DFT results

TaMo<sub>2</sub>W<sub>3</sub> [P4/mmm, #123] | MACE-MPA-0 (machine-learned potential) | enthalpy of formation: -0.1 eV/atom
SnGeTe [P4/nmm, #129] | AM05 | enthalpy of formation: 0.0 eV/atom
HfSi<sub>3</sub>C<sub>4</sub> [R3m, #160] | OFR2 | enthalpy of formation: -0.2 eV/atom
TaIrRhNi [Pmmm, #47] | r2SCAN+rVV10 | enthalpy of formation: -0.6 eV/atom